clean Cu(111), surface Cu atom (bonded to 9 Cu, and to 2 C of the adsorbate; level with the adsorbate-free surface's top heavy atom) beside intact adsorbed hexafluorobutadiene, surface coverage 1.14 nm⁻²
functional: RPBE ΔSCF on r2SCAN+rVV10 geometries
remark: its lab check passed, but had no case like this
BE(Cu 2p3/2) relative to the Fermi edge with single-line experimental calibration: 932.69 eV
Cu 2p3/2 core-level shift with respect to the substrate line: -0.12 eV